Calculated properties

monoclinic mercury zinc sulfide (Hg2ZnS3) (space group Cc)
functional: hybrid DFT (HSE06)
calculated band-gap energy: 1.20 eV

Hf3C2O (space group C2/m)
functional: r2SCAN, for the best-conducting or the mean polarisation
remark: above a zero of ε1 at 2.54 eV that is too damped to count
lowest plasmon energy ħω_p (highest-conductivity or averaged polarization): 19.71 eV

knebelite (MnFeSiO4), temperature: 300
functional: Boltzmann equation in r2SCAN+U
remark: without scattering by spins
r2SCAN+U direction-averaged lattice thermal conductivity κL at 300 K: 3.61 W m-1 K-1
lowest directional κL at 300 K (r2SCAN+U, phonon BTE): 2.22 W m-1 K-1
κ_lat anisotropy ratio (max/min) at 300 K from BTE calculations using r2SCAN with a Hubbard U correction: 2.00

monoclinic Ag2GaAlSe2S2 (space group C2), temperature: 300
functional: hybrid DFT (HSE06)
κL along c at 300 K (HSE06, phonon BTE): 1.13 W m-1 K-1

NiNbO4 (space group I41md)
functional: hybrid DFT (HSE06)
calculated band-gap energy: 2.14 eV

CsGaS2-mC16
functional: Boltzmann equation in r2SCAN
relative coherence contribution to the lattice thermal conductivity at 300 K (r2SCAN): 6.49 %
ratio of largest to smallest principal lattice thermal conductivity at 300 K from the phonon Boltzmann equation at the r²SCAN level: 7.68
smallest principal value of the lattice thermal conductivity tensor at 300 K from the Boltzmann transport equation with r²SCAN: 0.46 W m-1 K-1
mean phonon Γ/ω (r2SCAN, 300 K): 4.7 %
directionally averaged lattice thermal conductivity κL at 300 K from the r2SCAN phonon BTE: 1.49 W m-1 K-1

orthorhombic scandium tungsten oxide (Sc3WO7) (space group C2221)
functional: r2SCAN+U
mean atomic volume: 11.4 Å3/atom

rhombohedral magnesium mercury oxide (MgHgO2) (space group R-3m)
functional: DD-RSH-CAM with spin-orbit coupling
calculated smallest vertical gap relative to the band gap Eg, both from DD-RSH-CAM: 0.51 eV

HgPdP2O7 (space group C2/c)
functional: hybrid DFT (HSE06)
calculated band-gap energy: 3.40 eV

Ge2As2Te5 (space group P-3m1)
functional: rev-vdW-DF2
ΔEf: -0.04 eV/atom

Mg2CoV2O8 (space group Cmce)
functional: Boltzmann equation in r2SCAN+U
wave-like tunneling fraction of the lattice thermal conductivity at 300 K from the Boltzmann transport equation with r2SCAN+U: 7.00 %
average frequency-normalised phonon broadening at 300 K from r2SCAN+U Boltzmann transport calculations: 1.60 %

tetragonal lithium scandium oxide (Li3Sc5O8) (space group P-4m2), (100) slab
functional: DFT (r2SCAN)
specific surface energy: 1.08 J/m²